Relaxed structures from a DFT study of interstitial O near the interface of amorphous ZrO2 on amorphous Al2O3

They can include metastable forms and reference structures, such as a clean host or a free molecule. Learned potentials proposed many of the starting structures, and made any amorphous part.

A periodic cell (Al52O159Zr40, charge -2), relaxed in r2SCAN:
251
Lattice="11 0 0 0 11 0 0 0 23.5601" pbc="T T T"
O 0.72 4.48 0.075
Zr 0.051 6.556 0.129
Al 3.315 7.1 0.074
Zr 4.635 2.168 0.428
Zr 1.218 9.438 0.438
O 9.633 3.086 0.542
O 2.392 0.138 0.624
O 3.694 5.36 0.55
Zr 8.186 1.741 0.855
O 10.372 8.495 0.981
Zr 8.138 8.874 1.074
Zr 4.599 9.879 1.077
O 1.807 7.506 1.225
O 7.143 5.149 1.438
O 4.484 7.698 1.364
O 8.701 10.933 1.424
O 0.903 1.89 1.662
O 6.415 9.79 1.799
O 8.627 7.118 1.921
O 4.42 1.024 2.031
O 4.915 3.603 1.998
Zr 5.158 5.704 2.013
Zr 0.079 3.802 2.147
O 10.589 5.813 2.105
O 1.01 9.671 2.521
O 7.007 1.642 2.618
O 3.48 9.848 2.746
Zr 2.169 0.574 2.783
Zr 10.429 8.007 3.023
O 1.694 4.184 3.144
Zr 8.287 5.479 3.098
Zr 2.756 8.02 3.283
O 8.575 9.133 3.252
O 3.722 6.228 3.4
O 9.469 3.705 3.462
O 6.489 6.647 3.534
Zr 7.442 10.799 3.548
Zr 5.215 2.38 3.606
O 1.075 7.088 4.019
O 3.338 1.605 4.148
O 9.104 0.85 4.199
O 6.957 4.016 4.17
O 9.295 6.915 4.439
O 1.016 0.747 4.476
O 6.003 9.572 4.474
O 4.442 3.973 4.67
Zr 2.663 4.976 4.656
Zr 7.399 7.939 4.884
Zr 8.366 2.636 4.96
O 10.779 8.991 4.985
O 6.512 1.492 5.162
O 3.317 8.447 5.189
Zr 10.383 10.875 5.503
O 1.828 3.385 5.721
O 8.354 9.833 5.651
O 7.426 6.099 5.911
Zr 2.348 1.408 6.001
Zr 5.853 4.784 5.999
Zr 10.933 7.158 5.99
Zr 4.735 9.453 6.149
O 1.6 5.908 6.194
O 4.172 0.423 6.28
O 10.038 2.049 6.296
O 10.169 5.225 6.345
O 4.159 5.932 6.486
O 7.685 3.532 6.678
O 6.47 8.364 6.683
O 1.312 10.862 6.791
O 4.837 3.25 7.191
Zr 0.69 4.134 7.235
Zr 5.763 1.431 7.439
O 1.066 8.083 7.45
Zr 8.449 5.326 7.578
Zr 7.8 9.722 7.59
O 9.924 10.489 7.563
O 7.783 0.847 7.702
Zr 2.861 6.9 7.706
O 9.292 7.409 7.705
O 1.481 2.32 7.962
O 3.736 8.748 7.997
O 5.806 10.387 7.955
O 6.399 5.247 8.083
Zr 9.566 1.638 8.257
Zr 0.723 9.872 8.443
O 9.969 3.769 8.462
O 1.511 5.454 8.574
O 3.893 1.001 8.833
Zr 5.054 4.162 9.057
O 6.11 2.373 9.278
O 4.063 6.041 9.444
O 8.418 9.378 9.537
Zr 4.286 10.083 9.543
O 10.974 0.725 9.554
O 8.584 5.628 9.617
Zr 2.213 1.772 9.79
O 3.162 3.642 9.832
O 2.162 10.417 9.85
Zr 9.46 7.493 9.899
O 8.931 2.19 10.143
O 0.067 8.717 10.05
O 5.789 8.513 10.155
O 2.288 7.424 10.303
Zr 2.083 5.35 10.52
O 0.78 3.716 10.645
Zr 9.601 4.078 10.616
O 5.794 10.968 10.697
O 5.575 4.025 11.121
O 10.674 6.088 11.085
Zr 4.469 7.286 11.062
Zr 7.262 9.642 11.188
Zr 5.652 1.888 11.251
Zr 10.132 0.876 11.484
O 3.717 1.565 11.469
O 3.679 9.132 11.47
O 8.45 7.872 11.597
Zr 1.553 8.98 11.562
O 1.271 1.443 11.771
O 8.139 0.411 11.951
O 8.233 4.455 12.144
O 3.262 5.927 12.213
O 6.173 6.592 12.191
O 10.163 2.751 12.303
Al 6.52 4.867 12.272
O 10.894 10.106 12.288
Al 0.872 3.175 12.366
Al 2.73 1.222 12.921
Al 10.79 6.296 12.858
O 1.141 7.471 13.036
O 6.376 2.055 13.116
Al 7.563 7.36 13.108
O 0.707 4.8 13.189
O 6.977 9.108 13.166
O 2.075 10.452 13.356
O 2.215 2.9 13.537
Al 8.038 1.338 13.575
O 9.124 6.321 13.671
Al 2.747 6.593 13.806
O 4.174 0.633 13.91
O 9.78 0.741 13.857
O 6.649 4.709 14.029
Al 0.285 10.663 14.036
Al 8.419 4.557 14.106
O 3.532 8.187 14.149
Al 3.511 9.985 14.404
O 8.619 2.829 14.482
Al 5.552 1.397 14.696
O 4.386 5.922 14.686
O 7.07 0.401 14.784
Al 1.533 4.046 14.833
Al 6.882 9.64 14.849
O 6.79 7.352 14.91
O 0.838 1.169 15.059
Al 10.201 2.106 15.078
O 1.956 5.787 15.243
Al 4.911 7.574 15.198
Al 5.435 4.688 15.277
O 10.822 3.816 15.448
O 5.185 9.483 15.406
O 10.812 9.619 15.377
O 5.185 2.957 15.497
O 8.257 9.148 15.84
O 8.428 5.218 15.953
O 2.929 10.622 15.953
Al 8.22 7.29 16.094
Al 2.176 1.24 16.214
O 2.349 3.113 16.166
O 10.004 7.057 16.367
O 9.618 1.197 16.498
Al 9.321 10.399 16.545
Al 10.23 5.152 16.586
O 5.192 0.815 16.744
Al 0.074 8.44 16.663
O 4.391 7.473 16.884
O 5.891 4.907 17.037
Al 2.206 6.185 16.985
Al 4.387 10.251 17.062
Al 5.46 2.453 17.209
O 1.645 7.878 17.311
O 7.211 2.779 17.485
Al 7.662 4.573 17.466
O 0.693 5.444 17.525
O 7.397 7.228 17.696
Al 8.492 1.615 17.759
O 10.373 9.681 17.8
O 2.501 1.461 17.92
Al 2.536 3.312 17.947
O 8.038 10.927 17.865
O 9.562 4.275 18.045
O 3.201 5.133 18.009
Al 5.671 7.709 18.037
O 5.659 9.472 18.2
O 3.088 10.031 18.385
O 4.402 3.098 18.502
Al 4.91 4.977 18.582
Al 2.199 8.624 18.834
O 1.153 3.493 19.118
Al 7.069 10.109 19.07
Al 0.133 5.016 19.211
O 7.617 5.068 19.176
O 9.111 2.049 19.315
O 5.311 6.589 19.323
Al 8.062 6.91 19.439
Al 10.726 10.339 19.414
Al 2.716 0.449 19.452
O 9.813 6.723 19.546
O 0.897 0.582 19.744
Al 8.797 3.819 19.763
O 0.718 8.933 19.776
O 7.761 8.733 19.879
O 1.187 6.186 20.102
O 3.076 7.898 20.147
O 6.734 0.42 20.286
O 5.312 4.398 20.336
O 2.773 1.972 20.437
Al 1.015 2.265 20.39
Al 0.045 7.482 20.521
Al 3.996 3.183 20.582
O 9.493 10.8 20.551
Al 8.293 1.272 20.734
O 10.233 4.237 20.728
O 3.772 10.607 20.766
Al 2.723 6.282 20.989
O 7.833 3.032 21.058
Al 5.71 6.006 21.101
O 7.322 6.756 21.091
O 2.989 4.486 21.328
Al 4.004 8.829 21.377
Al 5.323 0.199 21.456
O 5.078 2.197 21.608
O 5.709 9.307 21.627
Al 7.274 8.437 21.71
Al 6.403 3.397 21.914
O 4.337 6.896 21.898
O 0.435 2.387 22.079
O 0.012 7.96 22.202
Al 9.611 10.644 22.316
O 8.556 1.043 22.49
O 6.313 5.024 22.532
Al 10.308 3.841 22.555
O 1.96 6.329 22.621
O 8.511 9.347 22.615
O 9.361 5.49 22.988
O 3.162 8.893 23.023
O 0.179 10.935 23.034
Al 2.474 4.505 23.081
O 5.15 0.275 23.232
O 2.765 2.73 23.406
Al 7.632 5.873 23.396
O 7.06 7.56 23.425
Al 1.286 1.488 23.485
O 6.586 2.643 23.549

A periodic cell (Al52O159Zr40), relaxed in r2SCAN:
251
Lattice="11 0 0 0 11 0 0 0 23.5601" pbc="T T T"
O 0.652 4.491 0.13
Al 3.24 7.125 0.068
Zr 10.981 6.537 0.15
Zr 4.562 2.277 0.39
Zr 1.033 9.434 0.401
O 9.552 3.041 0.523
O 3.691 5.393 0.536
O 2.237 0.11 0.619
O 7.063 7.235 0.574
O 6.395 10.202 0.645
Zr 8.098 1.691 0.839
Zr 4.332 10.026 0.931
O 10.078 8.288 1.047
Zr 8.033 8.909 1.091
O 1.633 7.526 1.259
O 4.341 7.789 1.376
O 7.408 4.96 1.603
O 8.646 10.903 1.593
O 0.82 1.926 1.677
O 4.351 1.068 1.941
Zr 5.324 5.795 1.864
O 4.99 3.674 2.014
O 10.19 5.862 2.104
O 6.234 9.784 2.058
Zr 10.985 3.791 2.157
O 0.734 9.769 2.431
O 6.976 1.573 2.632
O 3.308 9.874 2.701
Zr 2.076 0.587 2.784
O 1.597 4.313 3.071
Zr 10.621 8.029 3.071
Zr 2.955 7.94 3.244
O 8.512 8.877 3.152
Zr 8.27 5.322 3.395
O 3.917 6.146 3.351
O 6.622 6.679 3.404
Zr 5.215 2.374 3.565
O 9.508 3.621 3.601
Zr 7.545 10.795 3.615
O 1.243 7.056 3.927
O 3.331 1.579 4.103
O 9.191 0.808 4.237
O 6.954 3.897 4.239
O 9.393 6.916 4.421
O 1.022 0.741 4.501
O 6.072 9.523 4.466
Zr 2.664 4.987 4.601
O 4.415 3.904 4.689
Zr 7.462 7.914 4.88
O 10.877 8.95 4.996
Zr 8.406 2.534 5.075
O 3.441 8.4 5.144
O 6.575 1.398 5.172
O 1.833 3.387 5.645
O 8.436 9.768 5.601
Zr 10.464 10.834 5.555
O 7.515 5.96 5.723
Zr 2.395 1.413 5.992
Zr 5.814 4.751 5.991
Zr 10.903 7.129 6.075
Zr 4.797 9.439 6.147
O 1.598 5.902 6.167
O 4.207 0.416 6.271
O 10.099 2.013 6.334
O 10.18 5.16 6.313
O 4.158 5.917 6.437
O 6.542 8.31 6.68
O 7.714 3.451 6.76
O 1.349 10.864 6.801
O 4.869 3.245 7.19
Zr 0.733 4.109 7.21
Zr 5.802 1.421 7.433
O 1.11 8.083 7.459
Zr 8.482 5.255 7.563
O 9.368 7.345 7.644
Zr 7.844 9.703 7.579
O 9.958 10.445 7.585
O 7.827 0.813 7.673
Zr 2.88 6.901 7.687
O 1.595 2.33 7.923
O 5.856 10.364 7.931
O 6.414 5.304 7.987
O 3.776 8.744 7.967
Zr 9.584 1.631 8.287
O 10.014 3.756 8.466
O 1.535 5.452 8.547
Zr 0.777 9.864 8.469
O 3.995 1.006 8.865
Zr 5.096 4.213 9.039
O 6.192 2.421 9.232
O 4.097 6.066 9.424
O 0.027 0.744 9.538
O 8.413 9.307 9.505
Zr 4.332 10.057 9.539
O 8.595 5.61 9.589
Zr 2.27 1.78 9.785
O 3.216 3.657 9.783
O 2.216 10.433 9.84
Zr 9.48 7.466 9.922
O 0.076 8.725 10.062
O 8.948 2.183 10.154
O 5.808 8.509 10.161
O 2.304 7.429 10.29
Zr 2.124 5.352 10.495
Zr 9.618 4.075 10.639
O 0.826 3.728 10.653
O 5.845 10.968 10.685
Zr 5.66 1.904 11.133
O 5.607 4.062 11.078
O 10.667 6.084 11.102
Zr 4.5 7.283 11.081
Zr 7.299 9.632 11.198
O 3.733 1.618 11.448
Zr 10.196 0.865 11.482
O 3.704 9.131 11.466
O 8.476 7.867 11.613
Zr 1.584 8.967 11.587
O 1.309 1.45 11.762
O 8.217 0.361 11.948
O 8.256 4.474 12.159
O 3.266 5.928 12.202
O 6.191 6.581 12.212
O 10.194 2.742 12.294
Al 6.534 4.848 12.291
O 10.956 10.118 12.306
Al 0.903 3.183 12.375
Al 2.762 1.234 12.908
Al 10.792 6.297 12.879
O 6.486 2.135 12.964
O 1.153 7.472 13.029
Al 7.57 7.364 13.132
O 0.706 4.799 13.213
O 6.976 9.115 13.174
O 2.125 10.483 13.395
Al 8.117 1.353 13.535
O 2.242 2.908 13.551
O 9.125 6.329 13.697
O 4.273 0.645 13.805
Al 2.766 6.599 13.808
O 9.818 0.75 13.869
O 6.63 4.646 14.055
Al 8.416 4.568 14.149
O 3.567 8.2 14.136
Al 0.328 10.687 14.065
Al 5.628 1.543 14.423
Al 3.595 10.024 14.415
O 8.648 2.836 14.473
O 7.035 0.476 14.735
O 4.39 5.881 14.663
Al 1.531 4.095 14.84
Al 6.86 9.704 14.845
O 6.782 7.329 14.912
O 0.852 1.209 15.079
Al 10.222 2.131 15.101
Al 4.917 7.548 15.187
Al 5.407 4.635 15.31
O 1.957 5.837 15.25
O 5.188 9.503 15.44
O 10.818 9.644 15.391
O 10.831 3.842 15.486
O 5.211 2.841 15.559
O 8.229 9.18 15.831
O 3.063 10.813 15.924
O 8.423 5.214 15.976
Al 8.198 7.312 16.098
Al 2.19 1.346 16.212
O 2.39 3.204 16.168
O 9.975 7.079 16.388
O 9.628 1.227 16.513
Al 9.315 10.425 16.541
Al 10.233 5.188 16.612
Al 0.048 8.455 16.674
O 4.316 7.372 16.851
Al 2.25 6.247 16.991
O 5.843 4.897 17.068
Al 4.332 10.312 17.156
Al 5.481 2.431 17.328
O 1.609 7.907 17.328
O 5.26 0.759 17.413
O 7.228 2.853 17.528
Al 7.632 4.658 17.512
O 0.71 5.485 17.539
O 7.344 7.165 17.681
Al 8.482 1.653 17.754
O 10.336 9.689 17.807
O 8.007 10.969 17.81
O 2.453 1.552 17.922
Al 2.508 3.394 17.961
Al 5.602 7.645 18.002
O 9.563 4.37 18.115
O 3.176 5.188 18.086
O 5.524 9.37 18.192
O 2.927 10.067 18.33
O 4.378 3.173 18.589
Al 4.89 5 18.64
Al 2.114 8.652 18.858
Al 6.883 10.227 18.907
O 1.141 3.535 19.144
Al 0.123 5.032 19.216
O 9.07 2.059 19.336
O 7.585 5.104 19.26
Al 2.637 0.497 19.405
O 5.308 6.607 19.365
Al 10.669 10.37 19.406
Al 7.962 6.95 19.476
O 0.817 0.635 19.722
O 9.692 6.859 19.669
O 7.615 8.827 19.723
Al 8.786 3.835 19.791
O 0.664 8.983 19.836
O 3.026 7.896 20.135
O 1.089 6.235 20.155
O 6.655 0.433 20.258
Al 0.969 2.296 20.398
O 5.312 4.455 20.446
O 2.723 1.982 20.468
Al 3.947 3.216 20.548
O 9.412 10.776 20.547
Al 10.976 7.549 20.593
Al 8.219 1.266 20.735
O 10.231 4.241 20.742
O 3.694 10.594 20.652
Al 2.654 6.298 20.989
O 7.853 3.045 21.124
Al 5.668 6.079 21.195
O 7.219 6.943 21.216
O 2.943 4.516 21.331
Al 5.169 0.309 21.372
Al 7.192 8.688 21.436
Al 3.916 8.876 21.352
O 5.068 2.241 21.523
O 5.606 9.399 21.683
Al 6.359 3.45 21.862
O 4.274 6.958 21.939
O 0.374 2.379 22.093
O 0.026 8.056 22.301
Al 9.493 10.564 22.285
O 8.394 0.917 22.506
Al 10.26 3.819 22.552
O 6.309 5.05 22.634
O 1.898 6.331 22.644
O 8.417 9.211 22.589
O 9.346 5.476 22.95
O 3.024 8.924 23.009
O 4.62 0.426 23.057
Al 2.422 4.54 23.098
O -0.001 10.94 23.076
O 2.668 2.771 23.429
Al 1.2 1.51 23.497
O 6.53 2.619 23.505
Al 7.69 5.698 23.536

A periodic cell (Al52O159Zr40), relaxed in r2SCAN:
251
Lattice="11 0 0 0 11 0 0 0 23.5601" pbc="T T T"
O 0.693 4.504 0.147
Al 3.249 7.141 0.066
Zr 0.008 6.551 0.158
Zr 4.679 2.306 0.441
Zr 1.075 9.45 0.382
O 9.61 3.087 0.521
O 3.724 5.422 0.544
O 7.063 7.248 0.538
O 2.207 0.135 0.642
Zr 8.114 1.804 0.812
O 10.097 8.296 1.056
Zr 8.037 8.911 1.074
Zr 4.507 9.956 1.079
O 1.658 7.526 1.262
O 4.354 7.792 1.395
O 8.555 10.932 1.413
O 7.417 4.995 1.618
O 0.823 1.95 1.696
O 6.311 9.74 1.845
Zr 5.339 5.82 1.879
O 4.412 1.062 1.957
O 4.981 3.687 2.012
O 10.201 5.875 2.123
Zr 10.986 3.814 2.171
O 0.8 9.741 2.446
O 6.972 1.63 2.6
O 3.373 9.877 2.721
Zr 2.055 0.576 2.776
O 1.609 4.328 3.068
Zr 10.622 8.024 3.073
O 8.515 8.934 3.133
Zr 2.928 7.94 3.243
Zr 8.262 5.336 3.427
O 3.913 6.165 3.364
O 6.622 6.708 3.397
Zr 7.415 10.779 3.459
Zr 5.185 2.387 3.599
O 9.477 3.6 3.587
O 1.237 7.027 3.925
O 3.299 1.578 4.092
O 9.072 0.717 4.216
O 6.923 3.914 4.233
O 9.375 6.943 4.419
O 0.969 0.738 4.478
O 6.058 9.576 4.495
Zr 2.641 5.013 4.605
O 4.386 3.919 4.695
Zr 7.45 7.945 4.895
Zr 8.352 2.492 5.034
O 10.905 8.946 4.985
O 6.48 1.431 5.144
O 3.406 8.411 5.144
Zr 10.406 10.815 5.542
O 1.8 3.402 5.638
O 7.51 5.967 5.713
O 8.477 9.649 5.671
Zr 2.338 1.415 5.973
Zr 5.799 4.766 5.993
Zr 10.886 7.144 6.089
O 1.587 5.921 6.185
Zr 4.758 9.449 6.152
O 4.15 0.425 6.284
O 10.039 1.962 6.289
O 10.178 5.163 6.299
O 4.148 5.933 6.45
O 7.708 3.444 6.728
O 6.491 8.303 6.681
O 1.307 10.864 6.786
O 4.852 3.263 7.192
Zr 0.731 4.124 7.218
Zr 5.757 1.425 7.431
O 1.091 8.092 7.471
O 7.786 0.807 7.641
Zr 8.482 5.236 7.551
Zr 7.806 9.694 7.594
O 9.931 10.46 7.599
Zr 2.864 6.909 7.703
O 9.37 7.316 7.662
O 1.582 2.329 7.911
O 5.819 10.367 7.93
O 6.415 5.301 7.981
O 3.748 8.754 7.977
Zr 9.551 1.62 8.262
O 10.005 3.738 8.442
Zr 0.758 9.88 8.468
O 1.524 5.457 8.56
O 3.989 1.016 8.879
Zr 5.091 4.222 9.04
O 6.18 2.425 9.224
O 4.094 6.07 9.429
O 0.017 0.758 9.53
O 8.404 9.292 9.505
Zr 4.319 10.062 9.545
O 8.593 5.588 9.585
Zr 2.254 1.788 9.784
O 3.209 3.66 9.783
O 2.202 10.44 9.84
Zr 9.48 7.451 9.917
O 8.929 2.175 10.139
O 0.065 8.726 10.062
O 5.8 8.508 10.16
O 2.296 7.424 10.291
Zr 2.113 5.348 10.507
O 0.819 3.713 10.647
Zr 9.606 4.058 10.632
O 5.847 10.967 10.686
Zr 5.646 1.903 11.122
O 5.603 4.061 11.078
O 10.669 6.074 11.097
Zr 4.495 7.282 11.084
Zr 7.295 9.623 11.199
O 3.721 1.618 11.446
Zr 10.195 0.853 11.473
O 3.695 9.132 11.465
O 8.471 7.855 11.608
Zr 1.576 8.963 11.583
O 1.302 1.441 11.765
O 8.225 0.347 11.949
O 8.255 4.47 12.159
O 3.264 5.923 12.202
O 6.187 6.574 12.216
O 10.184 2.731 12.286
Al 6.532 4.84 12.295
O 10.955 10.111 12.309
Al 0.895 3.174 12.374
Al 2.757 1.227 12.908
Al 10.79 6.29 12.875
O 6.491 2.128 12.951
O 1.151 7.465 13.027
Al 7.571 7.356 13.129
O 0.706 4.793 13.205
O 6.977 9.107 13.174
O 2.127 10.474 13.399
Al 8.124 1.348 13.531
O 2.24 2.903 13.547
O 9.126 6.324 13.697
O 4.279 0.636 13.791
Al 2.765 6.593 13.805
O 9.823 0.745 13.871
O 6.63 4.629 14.059
O 3.574 8.19 14.13
Al 0.332 10.681 14.067
Al 8.418 4.562 14.15
Al 5.634 1.535 14.407
Al 3.603 10.018 14.411
O 8.654 2.83 14.472
O 7.037 0.47 14.729
O 4.395 5.863 14.657
Al 1.539 4.089 14.84
Al 6.866 9.698 14.845
O 6.787 7.321 14.909
O 0.865 1.204 15.075
Al 10.232 2.127 15.095
O 1.963 5.83 15.247
Al 4.922 7.532 15.179
Al 5.406 4.614 15.313
O 5.193 9.492 15.438
O 10.828 9.641 15.401
O 10.839 3.839 15.482
O 5.221 2.811 15.573
O 8.24 9.178 15.828
O 3.088 10.823 15.922
O 8.435 5.21 15.974
Al 8.207 7.311 16.091
Al 2.196 1.344 16.215
O 2.397 3.197 16.17
O 9.982 7.076 16.394
O 9.656 1.226 16.51
Al 9.33 10.424 16.542
Al 10.25 5.188 16.613
Al 0.056 8.453 16.688
O 4.3 7.347 16.838
Al 2.28 6.244 16.989
O 5.849 4.891 17.063
Al 4.336 10.301 17.16
Al 5.504 2.4 17.343
O 1.616 7.899 17.334
O 5.3 0.723 17.476
O 7.247 2.85 17.531
Al 7.636 4.66 17.503
O 0.734 5.475 17.535
Al 8.516 1.661 17.748
O 7.34 7.167 17.667
O 10.346 9.694 17.819
O 8.018 10.983 17.79
O 2.482 1.544 17.925
Al 2.532 3.384 17.966
Al 5.593 7.619 17.989
O 9.586 4.372 18.115
O 3.193 5.166 18.083
O 5.517 9.339 18.177
O 2.928 10.058 18.326
O 4.407 3.152 18.599
Al 4.903 4.97 18.644
Al 2.118 8.646 18.863
Al 6.859 10.254 18.857
O 1.169 3.521 19.155
Al 0.154 5.016 19.212
O 7.598 5.121 19.241
O 9.119 2.063 19.323
Al 2.676 0.487 19.408
O 5.298 6.584 19.355
Al 10.68 10.37 19.426
Al 7.978 6.976 19.45
O 0.85 0.622 19.737
O 9.703 6.883 19.655
O 7.614 8.867 19.689
Al 8.801 3.848 19.774
O 0.674 8.979 19.845
O 3.034 7.9 20.141
O 6.679 0.434 20.243
O 1.102 6.227 20.157
Al 1.003 2.281 20.408
O 2.755 1.962 20.484
O 5.323 4.438 20.459
Al 3.967 3.197 20.598
Al 10.986 7.543 20.594
O 3.777 10.594 20.625
O 9.427 10.787 20.569
Al 8.238 1.286 20.707
O 10.24 4.246 20.743
O 7.816 3.054 21.046
Al 2.67 6.295 20.996
Al 5.686 6.102 21.174
O 7.232 6.98 21.167
Al 5.26 0.282 21.393
O 2.959 4.507 21.351
Al 7.203 8.717 21.399
Al 3.922 8.876 21.367
O 5.081 2.23 21.627
O 5.613 9.383 21.74
Al 6.373 3.503 21.846
O 4.287 6.961 21.931
O 0.431 2.404 22.107
O 0.023 8.049 22.3
Al 9.478 10.628 22.321
O 8.433 1.028 22.482
Al 10.316 3.848 22.55
O 6.344 5.115 22.591
O 1.916 6.334 22.646
O 8.355 9.295 22.601
O 4.303 0.326 23.046
O 9.372 5.491 22.956
O 3.034 8.917 23.015
Al 2.465 4.539 23.126
O 0.006 10.945 23.084
O 5.781 0.412 23.306
Al 1.236 1.545 23.524
O 2.751 2.775 23.479
O 6.618 2.842 23.534
Al 7.71 5.706 23.54
